DFT results

We ran PBE+D3(BJ) on SrH2 [Fm-3m] and found that its maximum zone-centre phonon frequency ω_max of the modelled cell is 1021 cm^-1.

When NaCrF4 [P2/m, No. 10] is calculated with MACE-MPA-0+D3(BJ) (machine-learned potential), the maximum zone-centre phonon frequency ω_max of the modelled cell is 556.2 cm^-1.

We ran PET-OMAD-S+D3(BJ) (machine-learned potential) on In2AsP [P3m1] and found that its maximum zone-centre phonon frequency ω_max of the modelled cell is 330.9 cm^-1.

We ran SevenNet-0 (machine-learned potential) on BaPbHfSnO6 [I-4, No. 82] and found that its maximum zone-centre phonon frequency ω_max of the modelled cell is 729.7 cm^-1.

When AcOBr [P4/nmm] is calculated with GGA-PBEsol, the maximum zone-centre phonon frequency ω_max of the modelled cell is 474.9 cm^-1.

We ran LDA on AlInGa2As4 [P-42m, No. 111] and found that its maximum zone-centre phonon frequency ω_max of the modelled cell is 355.0 cm^-1 and its E_mix (ref. InGa3As4 and Al3InAs4, both P-43m) is 2.403 meV per atom.

We ran PET-OMat-S+D3(BJ) (machine-learned potential) on Na6AsPS8 [P-4] and found that its maximum zone-centre phonon frequency ω_max of the modelled cell is 526.0 cm^-1.

We ran GGA-PBEsol on ZnCd5S6 [P31m, No. 157] and found that its maximum zone-centre phonon frequency ω_max of the modelled cell is 309.7 cm^-1 and its E_mix (ref. ZnS and CdS, both P63mc) is 4.637 meV per atom.

When SiGe3O8 [P1] is calculated with GGA-PBEsol, the maximum zone-centre phonon frequency ω_max of the modelled cell is 1031 cm^-1 and the E_mix (ref. SiO2 and GeO2, both P1) is 12.94 meV per atom.

We ran GGA-PBE on wurtzite ZnS [P6_3mc, No. 186] and found that its maximum zone-centre phonon frequency ω_max of the modelled cell is 322.9 cm^-1.

When Zn2TeS [P-4m2, No. 115] is calculated with GGA-PBE, the maximum zone-centre phonon frequency ω_max of the modelled cell is 256.0 cm^-1 and the E_mix (ref. ZnTe and ZnS, both F-43m) is 63.96 meV per atom.

We ran GGA-PBEsol on Al2B2PN3 [Fmm2, No. 42] and found that its maximum zone-centre phonon frequency ω_max of the modelled cell is 858.3 cm^-1.

We ran LDA on Sn2SeS [P4/mmm, No. 123] and found that its maximum zone-centre phonon frequency ω_max of the modelled cell is 110.1 cm^-1.

We ran MACE-MPA-0 (machine-learned potential) on Ba2SrPbTi4O12 [Cm, No. 8] and found that its maximum zone-centre phonon frequency ω_max of the modelled cell is 780.6 cm^-1 and its E_mix (ref. BaSrTi2O6 and BaPbTi2O6, both Cm) is -1.292 meV per atom.

When ZrTe2O8 [P-3m1, No. 164] is calculated with PBE+D3(BJ), the maximum zone-centre phonon frequency ω_max of the modelled cell is 939.7 cm^-1.

When HfZrW2O8 [C222, No. 21] is calculated with PET-MAD-S 1.6 (machine-learned potential), the maximum zone-centre phonon frequency ω_max of the modelled cell is 751.7 cm^-1 and the E_mix (ref. HfWO4 and ZrWO4, both I-4m2) is -2.717 meV per atom.